Crystal  Symmetry  System  Theory  Remark  Result
monoclinic HfO2  P21/c  Sn on Hf's site next to interstitial H, net spin 0 μB at charge -1 and 1 μB at charge -2, in a metastable form at charge -2  HISS  one charge is never the lowest (negative U); the pair isn't bound at some charges; such values missed their lab check  vertical photoionization energy (electron release from charge -2) 2.12 eV
alpha-quartz SiO2  P3221  B on Si's site next to P on Si's site, net spin 1 μB at charge -1 and 0 μB at charge -2, in a metastable form at charge -1  r2SCAN  one charge is never the lowest (negative U); the pair isn't bound at some charges; such energies were too low in their lab check  vertical photoionization energy (electron release from charge -2) 4.33 eV; vertical emission energy if radiative (hole capture at charge -2) 2.28 eV
monoclinic zirconium oxide  P2<sub>1</sub>/c, monoclinic  substitutional Ti on the Zr site, net spin 0 μB at charge 0 and 1 μB at charge -1  r2SCAN  such energies were too low in their lab check  vertical photoionization energy (electron release from charge -1) 1.69 eV
HfZrO<sub>4</sub> (hafnium zirconate)  Pc, monoclinic  substitutional Rh on the Hf site, net spin 1 μB at charge -4 and 0 μB at charge -5, in a metastable form at charge -4  HSE06  it has rearranged away from the named sites; one charge is never the lowest (negative U); such energies were too low in their lab check  vertical photoionization energy (electron release from charge -5) 2.16 eV